We ran rSCAN on the Si(111) surface (d_slab = 12.6 Å, hydrogen termination) and found that its ionisation energy is 4.95 eV.